Simulation summary

Crystal  System  Method  Remark  Nuclear quadrupole coupling constant C_Q of ¹⁷O [MHz]  Asymmetry η_Q of the quadrupole coupling tensor
a-InGaZnO4 at a low density of 5.24 g/cm³  O atom (bonded to 2 In and 1 Ga at 1.82 to 2.12 Å), pristine, quenched model 4  r²SCAN  such values missed their lab check; a learned potential made the glass  5.65  0.41